Simulation summary

SevenNet-0 (machine-learned potential) predicts that copper platinum fluoride (CuPtF₆) (space group P3̄1c, #163) (remark: without LO-TO splitting) has a top optical phonon of 506 cm⁻¹.